Computed values

Crystal  Space group  System  Method  Remark  Surface energy σ [J m⁻²]  experimental value
Pd4Cu5  Immm  (001) surface, 10.6 Å film  LDA  doubtful: it includes the strain energy of another functional's geometry  2.10  -
Ti₅CN₄(110)  I4/mmm, no. 139  6.3 Å film  r2SCAN  -  1.52  -
SrNiAl2  R3m  (11-20) surface, 8.4 Å film  r²SCAN+rVV10  -  1.17  -
Zn₄SSe₂Te(11-20)  R3m, no. 160  8.0 Å film  rev-vdW-DF2  doubtful: it includes the strain energy of another functional's geometry  0.39  -
SrCaGe (strontium calcium germanide)  P-62m, no. 189  (10-10)-oriented surface, 6.9 Å film  HSE03+SOC  doubtful: it includes the strain energy of another functional's geometry  0.70  -
α-cristobalite silicon dioxide(101)  -  4.1 Å film  PET-MAD-S 1.6+D3(BJ) (machine-learned potential)  -  0.70  SiO2 (phase not stated): mean surface energy 0.287 J/m²
aluminum(001)  P4₁32, no. 213  8.7 Å film  PBEsol  -  1.01  Al (fcc, Fm-3m): mean surface energy 1.1 J/m²
HfZrCu₃ intermetallic  Cmcm, no. 63  (010)-oriented surface, 12.6 Å film  LDA+SOC  doubtful: it includes the strain energy of another functional's geometry  1.95  -
MnAlGe  Pnma  (100) surface, 12.4 Å film  PBEsol  doubtful  2.16  -
Rh2Ni3  Immm  (001) surface, 12.8 Å film  r2SCAN  -  2.22  -
Ti₆MoCu intermetallic  I4/mmm, no. 139  (100)-oriented surface, 6.4 Å film  HSE06  doubtful: it includes the strain energy of another functional's geometry  1.94  -
BaPtGe (barium platinum germanide)  P2₁3, no. 198  (001)-oriented surface, 13.5 Å film  r2SCAN  -  0.95  -
In₂Al₃P₃Sb₂(11-20)  R3m, no. 160  8.3 Å film  PET-OMAD-S (machine-learned potential)  -  0.55  -
Ir3CuAl4  P4/mmm  (110) surface, 4.2 Å film  HSE06  doubtful: it includes the strain energy of another functional's geometry  2.11  -
tantalum dioxide(001)  P2₁/c, no. 14  7.6 Å film  r²SCAN+rVV10  -  1.60  -
MgBe2Zn2S5  R3m  (11-20) surface, 3.7 Å film  HSE06  -  0.29  -